{"compound": "Hg₂CuBS₄", "space_group": "I-4, #82", "system": "+1.5% uniaxial strain along [100]", "method": "HSE12s", "calculated lowest direct band-gap energy E_dir [eV]": 1.333}
{"compound": "SnCaSb₂O₈", "space_group": "Cmmm, #65", "method": "PBEsol+D3(BJ)", "calculated lowest direct band-gap energy E_dir [eV]": 0.932}
{"compound": "Cs2CdTe2", "space_group": "Ibam", "system": "on the lattice of Fr2CdTe2", "method": "TPSSh", "calculated lowest direct band-gap energy E_dir [eV]": 2.731}
{"compound": "SnSi₅C₆", "space_group": "P-4m2, #115", "method": "M11", "calculated lowest direct band-gap energy E_dir [eV]": 6.850}
{"compound": "Sr2AlNbO6", "space_group": "Fm-3m", "method": "PBEsol", "calculated lowest direct band-gap energy E_dir [eV]": 3.054}
{"compound": "SrAs₂Sc₂O₇", "space_group": "R32, #155", "method": "PBEsol", "calculated lowest direct band-gap energy E_dir [eV]": 4.238}
{"compound": "BiSrCdAsO₆", "space_group": "R3, #146", "method": "HISS+SOC", "calculated lowest direct band-gap energy E_dir [eV]": 4.131}
{"compound": "Pb3Sn3SeS5", "space_group": "Cm", "system": "-1.5% biaxial strain in the (100) plane", "method": "HSE06", "calculated lowest direct band-gap energy E_dir [eV]": 1.253, "total energy per atom referenced to zero strain [meV atom⁻¹]": 2.102, "⟨σ_∥⟩ (tension positive) [GPa]": -0.859}
{"compound": "HgMg₃O₄", "space_group": "Imm2, #44", "method": "RS-DDH", "calculated lowest direct band-gap energy E_dir [eV]": 3.033}
{"compound": "PdCs₂C₂", "space_group": "P-3m1, #164", "method": "GW (G0W0 from HSE06)", "calculated lowest direct band-gap energy E_dir [eV]": 2.941}
{"compound": "KBr₂", "space_group": "C2/m, #12", "system": "+1.5% biaxial strain in the (100) plane", "method": "AM05", "calculated lowest direct band-gap energy E_dir [eV]": 2.087}
{"compound": "beta-gallium sesquiselenide", "space_group": "Cc, #9", "system": "+1.6% biaxial strain in the (001) plane", "method": "DD-r2SCANH", "calculated lowest direct band-gap energy E_dir [eV]": 2.397, "lab value": "unstrained Ga2Se3 (β, Cc): band gap 1.98 eV (300 K, electrical)"}
{"compound": "CaBaO₂", "space_group": "P4/mmm, #123", "method": "LDA", "calculated lowest direct band-gap energy E_dir [eV]": 1.773}
{"compound": "SnGa₂MgN₄", "space_group": "I-42m, #121", "method": "GLLB-SC", "calculated lowest direct band-gap energy E_dir [eV]": 2.495}
{"compound": "SnPb₂Se₂Te", "space_group": "P-3m1, #164", "system": "+4.5% biaxial strain in the (10-10) plane, other dimensions held", "method": "rev-vdW-DF2", "calculated lowest direct band-gap energy E_dir [eV]": 0.456}
{"compound": "CaNaCO₃F", "space_group": "P-6m2, #187", "method": "HSE06", "calculated lowest direct band-gap energy E_dir [eV]": 5.641}
{"compound": "Li₄Cs₄PoTe₃", "space_group": "I4mm, #107", "method": "HSE06", "calculated lowest direct band-gap energy E_dir [eV]": 2.901}
{"compound": "GeSi₅", "space_group": "I-4m2, #119", "system": "-1% uniaxial strain along [110]", "method": "HSE12s", "calculated lowest direct band-gap energy E_dir [eV]": 1.134}
{"compound": "germanous oxide", "space_group": "P2₁3, #198", "method": "DSH", "calculated lowest direct band-gap energy E_dir [eV]": 3.815}
{"compound": "PdRb₂Se₂", "space_group": "Immm, #71", "system": "on the lattice of Cs2PdSe2", "method": "GW (G0W0 from r2SCAN)", "calculated lowest direct band-gap energy E_dir [eV]": 2.591}
{"compound": "AgIn2PSe2", "space_group": "I-4m2", "system": "-1% biaxial strain in the (001) plane", "method": "mBJ", "calculated lowest direct band-gap energy E_dir [eV]": 0.986}
{"compound": "Zn₂BeHgS₂Se₂", "space_group": "P2, #3", "system": "+3% shear strain between [001] and [010]", "method": "GW (G0W0 from HSE06)", "calculated lowest direct band-gap energy E_dir [eV]": 2.428}
{"compound": "calcium metavanadate", "space_group": "C2/m, #12", "method": "HSE06", "calculated lowest direct band-gap energy E_dir [eV]": 4.531}
{"compound": "CdPSeO₂", "space_group": "C2/m, #12", "method": "HSE06+D3", "calculated lowest direct band-gap energy E_dir [eV]": 3.341}
{"compound": "boron monoselenide", "space_group": "R-3m, #166", "system": "at 1 GPa", "method": "DD-RSH-CAM", "calculated lowest direct band-gap energy E_dir [eV]": 4.162}
{"compound": "BaTeBr", "space_group": "Immm, #71", "method": "HSE06", "calculated lowest direct band-gap energy E_dir [eV]": 1.698}
{"compound": "chalcopyrite InAuS₂", "system": "on the lattice of AgInS2", "method": "HSE06", "calculated lowest direct band-gap energy E_dir [eV]": 0.338}
{"compound": "SnHf₂S₂Se₄", "space_group": "P3m1, #156", "system": "+1.5% biaxial strain in the (0001) plane", "method": "optB88-vdW", "calculated lowest direct band-gap energy E_dir [eV]": 1.322}
{"compound": "α-zinc pyrovanadate", "space_group": "C2/c, #15", "system": "-1% uniaxial strain along [001]", "method": "r2SCAN0", "calculated lowest direct band-gap energy E_dir [eV]": 5.394, "total energy per atom referenced to zero strain [meV atom⁻¹]": 0.515, "uniaxial stress (+ tensile, − compressive) [GPa]": -1.261}
{"compound": "PbHfO₄", "space_group": "I-4m2, #119", "method": "revTPSS", "calculated lowest direct band-gap energy E_dir [eV]": 1.794}
{"compound": "LiRbGeF₆", "space_group": "P312, #149", "method": "SOGGA11", "calculated lowest direct band-gap energy E_dir [eV]": 6.389}
{"compound": "Al₂Ga₃N₄P", "space_group": "Cm, #8", "method": "HSE06", "calculated lowest direct band-gap energy E_dir [eV]": 1.469}